| crystal | symmetry | method | remark | DOS within ~0.2 eV of E<sub>F</sub> [states/eV per atom] |
|---|---|---|---|---|
| GaFe<sub>4</sub>Sc<sub>5</sub> | P4/mmm | PBEsol | doubtful | 1.056 |